Simulation summary

amorphous In-Ga-Zn-O (In:Ga:Zn = 1:3:6), O vacancy (charge +1; the missing O was bonded to 1 Ga and 2 Zn; nearest metals Ga at 1.6 Å, Zn at 1.7 Å, Zn at 2.6 Å, Ga at 3.0 Å and Zn at 3.7 Å) by HSE06 hybrid DFT (remark: not checked against measurements; a learned potential made the glass) -> energy relative to the average of the two neighboring charge states (positive if this form is never stable) 0.52 eV
amorphous In-Ga-O with In:Ga = 3:1, O vacancy (charge +1; the missing O was bonded to 3 In and 1 Ga; nearest metals Ga at 1.9 Å, In at 2.1 Å, In at 2.4 Å, In at 2.5 Å and In at 3.7 Å) by HSE06 hybrid DFT (remark: not checked against measurements; a learned potential made the glass) -> energy relative to the average of the two neighboring charge states (positive if this form is never stable) 0.99 eV
amorphous In-Ga-O with In:Ga = 1:5, O vacancy (charge +1; the missing O was bonded to 3 Ga; nearest metals Ga at 1.6 Å, Ga at 1.8 Å, Ga at 2.1 Å, Ga at 3.2 Å and Ga at 3.9 Å) by HSE06 hybrid DFT (remark: not checked against measurements; a learned potential made the glass) -> energy relative to the average of the two neighboring charge states (positive if this form is never stable) 0.45 eV
a-InGaZnO4 obtained at a quenching rate of 3 K ps⁻¹, O vacancy (charge +1; the missing O was bonded to 3 Ga; nearest metals Ga at 1.9 Å, Ga at 1.9 Å, Ga at 2.2 Å, Ga at 2.9 Å and Zn at 3.4 Å) by HSE06 hybrid DFT (remark: not checked against measurements; a learned potential made the glass) -> energy relative to the average of the two neighboring charge states (positive if this form is never stable) 1.78 eV